First-principles data

## BaAu₃In₂ in Cmcm, orthorhombic
DFT-r2SCAN results
spectral reflectance R(λ) at 450 nm: 56 %
spectral reflectance R(λ) at 550 nm: 57 %
spectral reflectance R(λ) at 633 nm: 64 %
spectral reflectance R(λ) at 650 nm: 64 %

## MnHf₂S₄ in C2/m, monoclinic
DFT-r2SCAN results
nearest-neighbour Mn–S distance: 2.51 Å
nearest-neighbour Hf–S distance: 2.54 Å

## SrAu₂Sn in P6₃/mmc, hexagonal
DFT-r2SCAN results
orbital-resolved DOS at EF for Sr 4d (eV⁻¹ per Sr atom): 0.40
orbital-resolved DOS at EF for Au 5d (eV⁻¹ per Au atom): 0.097
orbital-resolved DOS at EF for Sn 5s (eV⁻¹ per Sn atom): 0.078
orbital-resolved DOS at EF for Sn 5p (eV⁻¹ per Sn atom): 0.68

## C₂₃H₁₆S in P1̄, triclinic
r²SCAN+rVV10 results
electron density-of-states effective mass: 5.9 mₑ
Nc at 300 K: 3.6e+20 cm^-3
energy of the next conduction band above the lowest one: 0.04 eV
effective mass of a hole (m*h): 8.5 mₑ
hole density-of-states effective mass: 9.9 mₑ
Nv at 300 K: 7.8e+20 cm^-3

## BaCuSi₂P₃ in P2₁/m, monoclinic
DFT-r2SCAN results
electron band mass: 0.40 mₑ

## iridium(III) sulfide in R3̄c, rhombohedral
DFT-r2SCAN results
ratio of bulk modulus to shear modulus: 1.85
longitudinal wave velocity: 5.65 km/s
transverse speed of sound: 3.17 km/s
average elastic wave velocity vm: 3.52 km/s
Debye temperature: 413 K
amorphous limit of the lattice thermal conductivity: 1.0 W m-1 K-1

## Ba₂ThF₈ in I4/mmm, tetragonal
r²SCAN+SOC results
hole-band spin splitting: 0.00 meV
linear-in-k valence-band spin-splitting parameter: 0.00 eV Å
magnitude of the conduction-band spin splitting: 0.00 meV
spin-splitting coefficient α for conduction electrons: 0.00 eV Å

## Ba5Zn2In in I4/mcm
DFT-r2SCAN results
calculated VBM–CBM gap: 0.00 eV

## Ca₂PtZn₇ in P4̄m2, tetragonal
DFT-r2SCAN results
volume per atom: 18.3 Å^3/atom

## V₃W₃Al in P1̄, triclinic
DFT-r2SCAN results
average V Bader charge: 0.52 e
average W Bader charge: -0.82 e
average Al Bader charge: 0.91 e

## Lu3NbO7 in P-1
DFT-r2SCAN results
hole effective mass at 17° from the b axis: 1.2 mₑ
hole mass 7° off the c-axis: 4.2 mₑ
m* of holes at 14° from the normal to (100): 9.2 mₑ

## ScUTe₃ in Cmcm, orthorhombic
r²SCAN+rVV10 results
net spin moment: 0.59 μB per atom